Calculations on interstitial N in 3C-SiC [F-43m] with HSE06 (remark: a lower state may be missing; this method missed its lab check on levels) yield a FWHM at room temperature of the luminescence from hole capture by a centre of charge 0 of 0.54 eV.
With DD-RSH-CAM, we obtain for Mo on Ta's site in B-Ta2O5 [C2/c] a FWHM at room temperature of the luminescence from hole capture by a centre of charge 0 of 0.77 eV.
With DD-RSH-CAM, we obtain for a Cr atom occupying an Al lattice site in ScAl7N8 [Cm] (an ordered alloy, on the 2a site with 4 N neighbours at a mean 1.91 Å) (remark: this method missed its lab check on levels) a spectral width of the emission at room temperature (e⁻ capture, initial q = +1) of 0.75 eV.
Calculations on a substitutional S atom in diamond (C) with HSE06 yield a spectral width of the emission at room temperature (e⁻ capture, initial q = +2) of 0.47 eV.
With HSE06, we obtain for a Ta atom occupying a Cd lattice site in wurtzite CdSe a spectral width of the emission at room temperature (e⁻ capture, initial q = +3) of 0.31 eV.
With HSE06, we obtain for a C atom occupying a N lattice site in sinoite (Si2ON2) (remark: not checked against measurements) a spectral width of the emission at room temperature (e⁻ capture, initial q = 0) of 0.77 eV.
Calculations on an Ag interstitial in polar orthorhombic ZrO2 with DD-RSH-CAM (remark: a lower state may be missing; the carriers may be the host's own; this method missed its lab check on levels) yield a spectral width of the emission at room temperature (e⁻ capture, initial q = +2) of 0.73 eV.
Calculations on a Nb atom occupying a Si lattice site in alpha-Si3N4 (on the 6c site with 4 N neighbours at a mean 1.74 Å) with HSE06 (remark: this method missed its lab check on levels) yield a spectral width of the emission at room temperature (e⁻ capture, initial q = +1) of 0.67 eV.
Calculations on a B interstitial in GaAl7N8 [Cm] (an ordered alloy) with HSE06 (remark: a lower state may be missing; this method missed its lab check on levels) yield a FWHM at room temperature of the luminescence from hole capture by a centre of charge +1 of 0.81 eV.
With DD-RSH-CAM, we obtain for an Y atom occupying a Ti lattice site in tetragonal BaTiO3 (remark: the perfect host is probably unstable at 0 K; this method missed its lab check on levels) a spectral width of the emission at room temperature (e⁻ capture, initial q = 0) of 0.63 eV.
With DD-RSH-CAM, we obtain for a Ru atom occupying a Ta lattice site in orthorhombic Ta3N5 (on the 8f site with 6 N neighbours at a mean 2.09 Å) a FWHM at room temperature of the luminescence from hole capture by a centre of charge -1 of 0.45 eV.
Calculations on Ga on Ge's site in alpha-quartz GeO2 [P3121] with HSE06 (remark: not checked against measurements) yield a spectral width of the emission at room temperature (e⁻ capture, initial q = 0) of 0.75 eV.
Calculations on a W atom occupying an Al lattice site in α-AlF3 [R-3c] with DD-RSH-CAM yield a FWHM at room temperature of the luminescence from hole capture by a centre of charge 0 of 0.90 eV.
Calculations on a Ni atom occupying a Be lattice site in wurtzite BeO [P63mc] with DD-RSH-CAM (remark: this method missed its lab check on levels) yield a FWHM at room temperature of the luminescence from hole capture by a centre of charge -1 of 0.84 eV.
With HSE06, we obtain for a Ce atom occupying a Ga lattice site in GaN (remark: not checked against measurements) a FWHM at room temperature of the luminescence from hole capture by a centre of charge 0 of 0.58 eV.
With HSE06, we obtain for Ta on Dy's site in Dy2O3 [Ia-3] (on the 24d site with 6 O neighbours at a mean 2.28 Å) (remark: a charge may not be stable) a FWHM at room temperature of the luminescence from hole capture by a centre of charge +1 of 0.69 eV.